Pt8Bi (C2/m)
functional: PET-OMat-S (machine-learned potential)
V/N: 17 Å³ per atom

Hf2 N6 Sc3 Zr1 (C2/m)
functional: PBEsol
V/N: 11 Å³ per atom

Ag1 Bi1 Cu2 Se4 (Fmm2)
functional: r2SCAN
V/N: 25 Å³ per atom

Mo1 S5 Se1 Ta2 (Cm)
functional: rVV10
V/N: 20 Å³ per atom

Os4 S3 Sb4 Te1 (P1)
functional: r2SCAN
V/N: 20 Å³ per atom

FePt5 (P-62m)
functional: MEAM (force field)
V/N: 15 Å³ per atom

Hg2Al3GaSe4Te4 (C2)
functional: r2SCAN
V/N: 30 Å³ per atom

Ca1 Nb1 O3 (R3c)
functional: MACE-MPA-0 (machine-learned potential)
V/N: 13 Å³ per atom

Li5Sc3 (Cmmm)
functional: PBEsol
V/N: 21 Å³ per atom

Ir4 Ni1 Y5 (P4/mmm)
functional: PBEsol
V/N: 19 Å³ per atom

WSSe (Pmma)
functional: r2SCAN+D3(BJ)
V/N: 19 Å³ per atom

Ag1 As1 Mn2 Te4 (I-42m)
functional: r2SCAN
remark: not the ground state
V/N: 33 Å³ per atom